First-principles data

Compound & System & Theory & Mean distance from Si to 4 O neighbours (for the defect's Si) [Å] & Net spin moment [μB] \\
\hline
cubic yttrium sesquioxide & Ge–Si defect pair (GeY–SiY), defect charge 0, C1 point symmetry & r²SCAN & 1.678 & 0 \\